DFT results

Q: What does r2SCAN give for MnRuNiAl [F-43m]?
A: The magnetic moment is 1.02 μ_B/atom.

Task: estimate the HISS result for Be6Mn8Si6O24SeS [P23] (remark: not the ground state).
Answer: magnetic moment 0.87 μ_B/atom

Q: What does vdW-DF give for a (110)-oriented cubic GaCoFeCr surface [F-43m] (t_film = 4.0 Å) (remark: doubtful)?
A: The magnetic moment is 0.01 μ_B/atom.

Q: What does HSE12s give for a (10-10)-oriented hexagonal MnNbAs surface [P-62m] (t_film = 22.3 Å) (remark: not the ground state)?
A: The magnetic moment is 1.22 μ_B/atom.

Task: estimate the r2SCAN+rVV10 result for a (010)-oriented monoclinic NiPd3Fe4 surface [C2/m] (t_film = 6.8 Å).
Answer: magnetic moment 1.78 μ_B/atom

Q: What does r2SCAN give for a (010)-oriented orthorhombic FeMnB2 surface [Amm2] (t_film = 5.8 Å)?
A: The magnetic moment is 1.20 μ_B/atom.

Task: estimate the r2SCAN+SOC result for orthorhombic Mg2PtGdLa5 [Amm2].
Answer: magnetic moment 0.94 μ_B/atom

Q: What does PBEsol give for orthorhombic Pt5Co4Fe [Pmmm]?
A: The magnetic moment is 1.20 μ_B/atom.

Q: What does PBEsol give for hexagonal AgGdSi [P-62m]?
A: The magnetic moment is 2.34 μ_B/atom.

Q: What does r2SCAN give for tetragonal Fe2NpSi2 [I4/mmm] (remark: doubtful: it relaxed to a cell whose proportions differ from the given one's by over 8%)?
A: The magnetic moment is 1.79 μ_B/atom.

Task: estimate the vdW-DF2 result for a (0001)-oriented rhombohedral Al2CoFe4 surface [R-3m] (t_film = 17.3 Å).
Answer: magnetic moment 1.22 μ_B/atom

Q: What does HSE06 give for a (100)-oriented tetragonal Ni2PdCo surface [I-4m2] (t_film = 8.9 Å) (remark: doubtful: the cells may be in different spin or electronic states, so their differences needn't come from the stated change)?
A: The magnetic moment is 1.08 μ_B/atom.